Computed values

Calculations on a (114)-oriented ZrAl3-type MgPd3 surface with RPBE yield a RPBE E_ads(O2, molecular) of -0.78 eV. With RPBE, we obtain for a (111)-oriented LiPdPt6 surface in Fm-3m a RPBE E_ads(O2, molecular) of -0.87 eV.